compound & system & functional & remark & net per-cycle Cu growth at 300 °C [atoms/nm²] & net per-cycle Cu growth at 400 °C [atoms/nm²] \\
\hline
AB-type thermal ALD of Cu on Cu(111) (A = [CuI]3, B = CH$_3$CH(CH$_3$)OH) & doses: 10 Pa for 2 s then 100 Pa for 10 s, with 5 s purges & a mean-field microkinetic model on optB88-vdW//rev-vdW-DF2 (worse than guessing on published processes) & this model missed its lab check; growth may be false or begin too cold, as the functionals may put it too far downhill; unlimited, CVD-like growth from an endless supply of gas & 0.19 & 4.1 \\